{"formula": "a-SiO2 slab with 4.1 surface OH per nm²", "case": "MoF6 adsorbed on a full inhibitor layer of trimethoxy(propyl)silane (bound by Si(nPr)(OMe)3 + H* → SiC5H13O2* + CH4O; 2.8 per nm²), less one molecule per cell,, 10 Pa gas pressure, 1.45 nm² cell", "xc": "transition-state theory on rev-vdW-DF2//r²SCAN+rVV10", "remark": "not checked against measurements; one patch of a glass that a learned potential made; the slab has a lower form; with estimated vibrations", "log10 of the equilibrium fractional coverage by the intact molecule, ignoring reactions (400 °C)": -9.0}